Simulation summary

α-cristobalite SiO<sub>2</sub>(101) surface with 4.9 single silanol groups per nm², loss peak (mostly the antisymmetric C-H stretch of CH3 bonded to Si) in the infrared difference spectrum (after less before, reacting groups only, field normal to the surface, 20 cm-1 line width) of the step O-SiMe3* + ZrCl4 → O-ZrCl3* + SiMe3Cl (earlier: SiMe3(NMe2) binds at O-H and loses NMe2 as HNMe2), 1.6 nm² surface cell
functional: r2SCAN+rVV10
remark: not checked against measurements; the product may have lower forms
integrated IR intensity of a single line as high as the loss peak, per cell: 16 km/mol